DFT results

1. P_Ni substitutional defect at the Σ11 (113) symmetric [1-10]-tilt grain boundary in fluorite NiSi2, substitutional at the most compressed Ni site, one solute per 0.72 nm²: r2SCAN meta-GGA (remark: not checked against measurements) energy of the segregated solute minus that of the solute on a substitutional site in bulk NiSi2 0.04 eV